First-principles data

Crystal & Space group & Case & Functional & Remark & net magnetization [μ_B/atom] \\
\hline
MnV2S2Se2 & C2/m & spins up-up-down & HSE06 & - & 0.29 \\
tetragonal molybdenum iron boride (Mo2FeB2) & P4/mbm & under biaxial strain of +2.4% in the (110) plane, other dimensions fixed & mBEEF & - & 0.47 \\
orthorhombic Co5NiSn6 & Cmmm & - & r2SCAN & - & 0.34 \\
orthorhombic MnPtCo4 & Cmmm & - & PBEsol & - & 1.65 \\
Fe2Co2Cu5Au3 & Cm & -1.5% biaxial strain in the (001) plane, other dimensions held & r2SCAN & - & 0.82 \\
tetragonal Fe2InSi & P4/mmm & ferromagnetically ordered & LDA & - & 0.30 \\
RhPd3 & Pmmm & - & MS-PBEl & doubtful & 0.00 \\
orthorhombic MgVO3 & Cmcm & under biaxial strain of +2.4% in the (100) plane, other dimensions fixed & LDA & - & 0.20 \\
NbMoRuCo & F-43m & +1.2% uniaxial strain along [111] & r2SCAN & - & 0.74 \\
tetragonal RbMnP & P4/nmm & - & HSE06 & - & 0.00 \\
tetragonal UPt2P2 & P4/nmm & - & r2SCAN & - & 0.54 \\
tetragonal Fe4CoNi15 & P4/mmm & ε_[110] = -3%, uniaxial & r2SCAN & - & 1.28 \\